compound	case	method	remark	result
C occupying one Si site near the interface between (11̄00)-oriented 4H-SiC and its SiO₂ overlayer	4-fold C-coordinated site in 4H-SiC, 2.0 Å away from interface 1	HSE06	one site in one model; shallow levels aren't counted	most stable defect charge state at the valence-band edge of 4H-SiC 1 e; stable charge q for a Fermi energy at the 4H-SiC conduction-band edge -1 e
clean (110) facet of W	reaction MoCl5 → MoCl4* + Cl* at a full inhibitor layer of 1,2-ethanedithiol (bound by ethanedithiol → C2H4* + 2 S* + H2; 2.0 per nm²), less one molecule per cell,, 1.48 nm² supercell, gas pressure 10 Pa	transition-state theory on optB88-vdW//r²SCAN+rVV10	not checked against measurements; the inhibitors move aside, over an unknown barrier; with estimated vibrations	Arrhenius activation energy referenced to the adsorbed state at 400 °C 0.42 eV; log k (base 10, k in s⁻¹) for the surface reaction from the adsorbed state at 400 °C 10.1; log10 of the backward rate constant (s⁻¹) at 400 °C 4.3; log10 of the reactive sticking probability at 400 °C 0.0